Crystal  System  Functional  Remark  Result
melt-quenched amorphous As47Ge13Se40  -  r2SCAN+rVV10  a learned potential made the glass; this method failed its lab check; its conductivities tend to be low  thermal conductivity at 300 K from Allen-Feldman theory 0.152 W/m-K; thermal diffusivity at 300 K 0.110 mm²/s
melt-quenched amorphous 53SiO2–47MgO (mol%)  -  r2SCAN+rVV10  a learned potential made the glass  mass density (ρ) 2.709 g/cm^3; elastic modulus 93.637 GPa; ⟨CN_cation⟩ 4.391; average bond length 1.833 Å; ΔE_form -2.984 eV atom⁻¹
melt-quenched amorphous 96.4ZrO2–3.6Y2O3 (mol%)  -  r2SCAN+rVV10  a learned potential made the glass  mass density (ρ) 5.55 g/cm^3
melt-quenched amorphous Ge47S29Te24  -  r2SCAN+rVV10  a learned potential made the glass  mass density (ρ) 4.51 g/cm^3
a-Fe72B19Ti9  -  r²SCAN  a learned potential made the glass  harmonic phonon specific heat at 100 K 0.240 kJ/(kg K); harmonic phonon specific heat at 150 K 0.340 kJ/(kg K); harmonic phonon specific heat at 200 K 0.400 kJ/(kg K); harmonic phonon specific heat at 250 K 0.437 kJ/(kg K); harmonic phonon specific heat at 300 K 0.461 kJ/(kg K); harmonic phonon specific heat at 400 K 0.489 kJ/(kg K)
amorphous Si50Na35Li15 oxide  -  r2SCAN+rVV10  a learned potential made the glass  harmonic phonon specific heat at 100 K 0.363 kJ/(kg K); harmonic phonon specific heat at 150 K 0.540 kJ/(kg K); harmonic phonon specific heat at 200 K 0.677 kJ/(kg K); harmonic phonon specific heat at 250 K 0.785 kJ/(kg K); harmonic phonon specific heat at 300 K 0.872 kJ/(kg K); harmonic phonon specific heat at 400 K 0.998 kJ/(kg K)
amorphous Mg56Si38Al6 oxide  -  HSE06  a learned potential made the glass  calculated Eg including tail states 5.166 eV
melt-quenched amorphous Y40O60  Y-site Be  HSE06  this method missed its lab check; a learned potential made the glass  trap level σ over sites (vertical transition 0 → -1, energies from Ev) 0.30 eV